First-principles data

* trigonal I2 S1 Sr2 (P3̄m1): optB88-vdW formation enthalpy -2.3 eV per atom
* hexagonal Al1 C2 P1 Zr4 (P6̄m2): r²SCAN formation enthalpy -1.0 eV per atom
* tetragonal Li1 O4 Sc1 Zn2 (I4̄2m): GGA-PBEsol formation enthalpy -2.2 eV per atom
* MgZn4Se4Te (Cm): r²SCAN formation enthalpy -0.9 eV per atom
* monoclinic Au2 Se1 Sn1 Te3 Zn1 (Cm): r²SCAN formation enthalpy -0.2 eV per atom
* tetragonal Bi1 Cs2 Mg2 Sb1 (P4mm): r²SCAN+rVV10 (remark: doubtful: it includes the strain energy of another functional's geometry) formation enthalpy -0.7 eV per atom
* orthorhombic Si4 Ta1 Ti3 (Pmm2): vdW-DF3-opt2 (remark: doubtful: it includes the strain energy of another functional's geometry) formation enthalpy -0.5 eV per atom
* monoclinic Bi3 Fe2 Pt2 Sb1 Zr4 (C2): PET-OMat-S (machine-learned potential) formation enthalpy -0.6 eV per atom